{"compound": "reaction Ru(cod)* + O* → Ru* + cyclo[CH(O)CH2CH2CHCHCH2CH2CH]* on Ru(0001)", "system": "cod: 1,5-cyclooctadiene", "method": "optB88-vdW//rev-vdW-DF2", "remark": "the same calculation in rev-vdW-DF2 missed its lab check; the saddle is only one stage's, and another may be higher; the barrier may be too low, as DFT didn't follow the whole path; DFT didn't follow the whole path", "transition-state energy relative to the separately adsorbed reactants [eV]": 2.56}
{"compound": "reaction CH3C(CH2)CH2* + O* → tmm* + OH* on Mo(111)", "system": "tmm: trimethylenemethane", "method": "rev-vdW-DF2", "remark": "this method missed its lab check", "transition-state energy relative to the separately adsorbed reactants [eV]": 0.80}